Compound & Symmetry & System & Method & Result \\
\hline
ordered ScI$_{1.5}$Br$_{1.5}$ & R3, no. 146 & - & PBE+D3(BJ) & elastic stiffness c13 3.55 GPa; elastic stiffness c33 21.40 GPa; elastic stiffness c44 5.25 GPa; isotropic Poisson ratio (VRH) 0.231 \\
AlGa$_{3}$N$_{2}$As$_{2}$ & P3m1, no. 156 & external pressure of 2.5 GPa & DFT (PBE) & volume change -2.719 % \\